When Y substituting for Zr paired with an O vacancy at the 180° domain wall on (100) in polar orthorhombic (Pca2₁) ZrO2 (with the tetragonal pattern reversed and the polar layers in register, charge +1, defect at (0, 0, 0) and (0.25, -0.25, 0.25) of the non-polar parent's cell, 3-fold O site, one defect per 51 Å² of wall, wall moving with oxygen crossing the cation plane) is calculated with r²SCAN on r²SCAN+rVV10 geometries (remark: not checked against measurements), the barrier for the same area of wall without the defect is 0.071 eV.
When Al in place of Hf at the 180° domain wall on (110) in polar orthorhombic (Pca21) HfO2 (with the tetragonal pattern reversed and the polar layers in register, charge -1, defect at (0, 0, 0) of the non-polar parent's cell, one defect per 73 Å² of wall, wall moving with oxygen crossing the cation plane) is calculated with HSE06 on r²SCAN+rVV10 geometries (remark: not checked against measurements; depends on the cell's width), the barrier for the same area of wall without the defect is 0.308 eV.
We ran PBEsol on r²SCAN+rVV10 geometries on Sr in place of Zr at the 180° domain wall on (010) in polar orthorhombic (Pca21) ZrO2 (with the tetragonal pattern kept and the polar layers in register, charge -2, defect at (0, 0, 0) of the non-polar parent's cell, one defect per 54 Å² of wall, wall moving with oxygen staying in its cation tetrahedron) (remark: not checked against measurements) and found that its barrier for the same area of wall without the defect is 0.098 eV.
When C substituting for N at the 180° domain wall on (10-10) in wurtzite AlN (zigzag IDB*, +4% biaxial strain perpendicular to c, q = -1, 94 Å² of wall per defect, moving wall constrained to stay flat) is calculated with PBEsol on r²SCAN+rVV10 geometries (remark: not checked against measurements), the barrier for the same area of wall without the defect is 1.765 eV.
We ran r²SCAN on r²SCAN+rVV10 geometries on La substituting for Hf paired with an O vacancy at the 180° domain wall on (010) in polar orthorhombic (Pca2₁) Hf0.5Zr0.5O2 (Pbca-like DW, reversed tetragonal mode, in-register polar layers, c-layered cations, q = +1, pair at nonpolar parent positions (0, 0, 0) and (0.25, -0.25, -0.25), O site (CN = 3), A_DW = 53 Å² per pair, DW motion via the through-cation-plane O path) (remark: not checked against measurements) and found that its barrier for the same area of wall without the defect is 0.774 eV.
When Si in place of Hf at the head-to-tail 90° domain wall on (011) in polar orthorhombic (Pca21) Hf0.5Zr0.5O2 (a twin that exchanges b and c, by the operation (a,c,b), cations ordered in planes that alternate along a, charge 0, defect at (0, 0, 0) of the non-polar parent's cell, one defect per 75 Å² of wall, wall moving with oxygen staying in its cation tetrahedron) is calculated with PBEsol on r²SCAN+rVV10 geometries (remark: not checked against measurements), the barrier for the same area of wall without the defect is 0.068 eV.
When an O vacancy at the 180° domain wall on (100) in polar orthorhombic (Pca2₁) Hf0.5Zr0.5O2 (DW with no tetragonal-mode reversal or polar-layer shift, alternating (001) cation planes, charge state 0, 3-coordinate O site at (0.25, 0.75, 0.25) of the nonpolar parent, 51 Å² of DW per defect, DW migration with O kept inside its cation tetrahedron) is calculated with r²SCAN on r²SCAN+rVV10 geometries (remark: not checked against measurements; depends on the cell's width), the barrier for the same area of wall without the defect is 0.292 eV.
We ran PBEsol on r²SCAN+rVV10 geometries on iron substituting for titanium at the 180-degree domain wall on (100) in tetragonal PbTiO3 (SrTiO3-clamped a and b axes, net charge -1 on the defect, crystal coordinates (0.5, 0.5, 0.5) in the non-polar parent cell, defect density on the wall 1 per 65 Å², wall moving as a whole flat front) (remark: not checked against measurements) and found that its barrier for the same area of wall without the defect is 0.317 eV.
We ran r²SCAN+rVV10 on H in place of O at the 180° domain wall on (010) in polar orthorhombic (Pca21) Hf0.5Zr0.5O2 (with the tetragonal pattern kept and the polar layers in register, cations ordered in planes that alternate along c, charge +1, defect at (0.25, 0.75, 0.25) of the non-polar parent's cell, 3-fold O site, one defect per 53 Å² of wall, wall moving with oxygen staying in its cation tetrahedron) (remark: not checked against measurements) and found that its barrier for the same area of wall without the defect is 0.141 eV.
We ran PBEsol on r²SCAN+rVV10 geometries on Sc substituting for Al paired with O substituting for N at the 180° domain wall on (10-10) in wurtzite AlN (IDB* zigzag inversion boundary, net charge +1 on the defect, crystal coordinates (0.333, 0.667, 0) and (-0.333, 0.333, 0) in the non-polar parent cell, defect density on the wall 1 per 93 Å², wall moving as a whole flat front) (remark: not checked against measurements) and found that its barrier for the same area of wall without the defect is 2.868 eV.
We ran PBEsol on r²SCAN+rVV10 geometries on C in place of O at the 180° domain wall on (010) in polar orthorhombic (Pca21) Hf0.5Zr0.5O2 (with the tetragonal pattern reversed and the polar layers in register, which is locally Pbca, cations ordered in planes that alternate along c, charge -2, defect at (0.25, 0.75, 0.25) of the non-polar parent's cell, 3-fold O site, one defect per 53 Å² of wall, wall moving with oxygen crossing the cation plane) (remark: not checked against measurements) and found that its barrier for the same area of wall without the defect is 0.729 eV.
When a vacancy of O at the 180° domain wall on (100) in polar orthorhombic (Pca21) HfO2 (with the tetragonal pattern reversed and the polar layers in register, charge 0, defect at (0.25, 0.75, 0.25) of the non-polar parent's cell, 3-fold O site, one defect per 51 Å² of wall, wall moving with oxygen crossing the cation plane) is calculated with HSE06 on r²SCAN+rVV10 geometries (remark: not checked against measurements), the barrier for the same area of wall without the defect is 0.097 eV.
We ran r²SCAN on r²SCAN+rVV10 geometries on a head-to-tail 90° (101) domain wall in tetragonal PbTiO3 containing a substitutional Nb_Ti defect (defect of charge +1 located at (0.5, 0.5, 0.5) in the paraelectric parent cell, one per 89 Å² of wall area) (remark: not checked against measurements; a lower bound) and found that its barrier for the same area of wall without the defect is 0.047 eV.
We ran HSE06 on r²SCAN+rVV10 geometries on O substituting for N at the 180° domain wall on (21-30) in wurtzite AlN (kinked IDB* (one kink per 2½ cells) advancing by kink motion, +4% biaxial strain in the plane normal to the polar axis, defect charge +1, wall area per defect 83 Å²) (remark: not checked against measurements) and found that its barrier for the same area of wall without the defect is 0.654 eV.
We ran PBEsol on r²SCAN+rVV10 geometries on Al substituting for Hf paired with an O vacancy at the 180° domain wall on (100) in polar orthorhombic (Pca2₁) Hf0.5Zr0.5O2 (with the tetragonal pattern reversed and the polar layers in register, cations ordered in planes that alternate along c, charge +1, defect at (0, 0, 0) and (-0.25, -0.25, 0.25) of the non-polar parent's cell, 3-fold O site, one defect per 51 Å² of wall, wall moving with oxygen crossing the cation plane) (remark: not checked against measurements) and found that its barrier for the same area of wall without the defect is 0.116 eV.
We ran LDA on r²SCAN+rVV10 geometries on Be substituting for Al at the 180° domain wall on (11-20) in wurtzite AlN (armchair inversion domain boundary, supercell charge -1, wall cross-section 107 Å² per defect, wall advancing without bending) (remark: not checked against measurements) and found that its barrier for the same area of wall without the defect is 1.946 eV.
When La substituting for Hf paired with an O vacancy at the 180° domain wall on (100) in polar orthorhombic (Pca2₁) HfO2 (same tetragonal distortion in both domains, no polar-layer offset, q = +1, complex at nonpolar parent coordinates (0.5, 0, 0.5) and (0.25, -0.25, 0.25), 3-coordinate O site, 51 Å² of DW per complex, DW motion without O leaving its cation tetrahedron) is calculated with LDA on r²SCAN+rVV10 geometries (remark: not checked against measurements; depends on the cell's width), the barrier for the same area of wall without the defect is 0.316 eV.
We ran HSE06 on r²SCAN+rVV10 geometries on Yb-for-Hf substitution at the (010)-plane 180° ferroelectric domain wall in o-phase (Pca2_1) Hf0.5Zr0.5O2 (opposite sign of tetragonal distortion in the two domains, no polar-layer offset, local Pbca structure, cations layered along [001], defect of charge -1 at fractional coordinates (0, 0, 0) of the paraelectric parent, wall area 53 Å² per defect, oxygen crosses the cation plane as the wall moves) (remark: not checked against measurements) and found that its barrier for the same area of wall without the defect is 0.849 eV.
When N-for-O substitution at the (100)-plane 180° ferroelectric domain wall in o-phase (Pca2_1) ZrO2 (with the tetragonal pattern reversed and the polar layers in register, charge -1, defect at (0.25, 0.25, 0.25) of the non-polar parent's cell, 4-fold O site, one defect per 51 Å² of wall, wall moving with oxygen crossing the cation plane) is calculated with PBEsol on r²SCAN+rVV10 geometries (remark: not checked against measurements), the barrier for the same area of wall without the defect is 0.086 eV.
When Mg in place of Zr at the 180° domain wall on (010) in polar orthorhombic (Pca21) ZrO2 (with the tetragonal pattern reversed and the polar layers in register, which is locally Pbca, charge -2, defect at (0, 0, 0) of the non-polar parent's cell, one defect per 54 Å² of wall, wall moving with oxygen crossing the cation plane) is calculated with HSE06 on r²SCAN+rVV10 geometries (remark: not checked against measurements), the barrier for the same area of wall without the defect is 0.768 eV.
We ran r²SCAN+rVV10 on a proton bound to O at the 180° domain wall on (010) in polar orthorhombic (Pca21) HfO2 (with the tetragonal pattern kept and the polar layers in register, charge +1, defect at (0.25, 0.25, 0.25) of the non-polar parent's cell, 4-fold O site, one defect per 53 Å² of wall, wall moving with oxygen staying in its cation tetrahedron) (remark: not checked against measurements) and found that its barrier for the same area of wall without the defect is 0.264 eV.
When Mg substituting for Al at the 180° domain wall on (21-30) in wurtzite AlN (IDB*, kink density 1 per 2.5 cells, wall displacement via kink migration, charge -1, wall coverage one defect per 82 Å²) is calculated with r²SCAN on r²SCAN+rVV10 geometries (remark: not checked against measurements), the barrier for the same area of wall without the defect is 1.027 eV.
We ran r²SCAN on r²SCAN+rVV10 geometries on Y in place of Hf paired with a vacancy of O at the 180° domain wall on (010) in polar orthorhombic (Pca21) HfO2 (with the tetragonal pattern reversed and the polar layers in register, which is locally Pbca, charge +1, defect at (0, 0, 0) and (0.25, -0.25, -0.25) of the non-polar parent's cell, 3-fold O site, one defect per 53 Å² of wall, wall moving with oxygen staying in its cation tetrahedron) (remark: not checked against measurements) and found that its barrier for the same area of wall without the defect is 2.063 eV.
We ran r²SCAN on r²SCAN+rVV10 geometries on Gd-for-Zr substitution at the (010)-plane 180° ferroelectric domain wall in o-phase (Pca2_1) ZrO2 (Pbca-type wall (tetragonal X_2⁻ mode changes sign, polar layers in register), net charge -1, defect at fractional position (0, 0, 0) of the nonpolar parent, wall area 54 Å² per defect, wall migration by the shift-across path (O crosses the cation plane)) (remark: not checked against measurements) and found that its barrier for the same area of wall without the defect is 0.688 eV.